compound & space group & method & maximum ρλ over the transport axes [×10⁻¹⁶ Ω m²] \\
\hline
Sc2PdCuAl4 & Amm2 & DFT-r2SCAN & 49.0 \\